DFT results

BaPuTi2O6 (space group P4/mmm)
functional: r2SCAN+U
real permittivity ε′ at 633 nm: 3.8
imaginary part of the relative permittivity at 633 nm: 0.47

Y₂VMoSi₂C (space group Cm, No. 8)
functional: r2SCAN
real permittivity ε′ at 633 nm: 5.5
imaginary part of the relative permittivity at 633 nm: 22